DFT results

Crystal  Symmetry  System  Theory  Result
Ba5SrO2(CO4)2  C2  -  r2SCAN  ρ_calc 5.76 g cm⁻³; energy relative to the most stable decomposition products 60 meV/atom; E_coh 5.64 eV/atom
Na2PdP2  P21/c  -  r²SCAN+rVV10  ρ_calc 4.04 g cm⁻³; energy relative to the most stable decomposition products -48 meV/atom; E_coh 3.34 eV/atom
LiCo2RhO6  R3  -  r2SCAN  ρ_calc 6.00 g cm⁻³; energy relative to the most stable decomposition products 101 meV/atom; E_coh 4.60 eV/atom; density of states at the Fermi level 0.26 per eV per atom
LiCu2VSe4  Pma2  -  r²SCAN+rVV10  ρ_calc 4.68 g cm⁻³; energy relative to the most stable decomposition products 46 meV/atom; E_coh 3.90 eV/atom
L21 Pd2ZrSn  -  -  PBE  ρ_calc 9.61 g cm⁻³; energy relative to the most stable decomposition products 29 meV/atom; E_coh 4.92 eV/atom; density of states at the Fermi level 0.44 per eV per atom
YMn3Fe2  P6/mmm  -  r2SCAN  ρ_calc 6.12 g cm⁻³; E_coh 3.80 eV/atom; density of states at the Fermi level 0.80 per eV per atom
NaB5C  P4/mmm  -  r2SCAN  ρ_calc 2.20 g cm⁻³; energy relative to the most stable decomposition products -21 meV/atom; E_coh 5.79 eV/atom
K2COS2·2H2O  C2  -  r2SCAN  ρ_calc 1.78 g cm⁻³; energy relative to the most stable decomposition products 61 meV/atom; E_coh 3.82 eV/atom
GdFeO3-type cesium europium bromide  -  -  PBE  ρ_calc 4.19 g cm⁻³; energy relative to the most stable decomposition products -19 meV/atom; E_coh 3.34 eV/atom
TaTe5  Cmcm  -  PBE  ρ_calc 6.54 g cm⁻³; energy relative to the most stable decomposition products 34 meV/atom; E_coh 3.54 eV/atom; density of states at the Fermi level 0.47 per eV per atom
CsPaSe3  P63/mmc  -  r²SCAN+rVV10  ρ_calc 5.59 g cm⁻³; energy relative to the most stable decomposition products 57 meV/atom; E_coh 4.73 eV/atom
PrRhIn  P-62m  ISPIN = 1  PBE  ρ_calc 8.57 g cm⁻³; density of states at the Fermi level 0.80 per eV per atom
MnRhAs  P4/nmm  -  PBE  ρ_calc 8.43 g cm⁻³; energy relative to the most stable decomposition products 67 meV/atom; E_coh 4.47 eV/atom; density of states at the Fermi level 0.30 per eV per atom
K2PbO3 (potassium plumbate)  Cmc21  -  r2SCAN  ρ_calc 4.97 g cm⁻³; energy relative to the most stable decomposition products 29 meV/atom; E_coh 3.55 eV/atom
AcAsSe  P21/m  -  r²SCAN+rVV10  ρ_calc 7.48 g cm⁻³; energy relative to the most stable decomposition products -73 meV/atom; E_coh 5.01 eV/atom
K2CoO3  Cmce  -  r²SCAN+U  ρ_calc 3.02 g cm⁻³; energy relative to the most stable decomposition products -14 meV/atom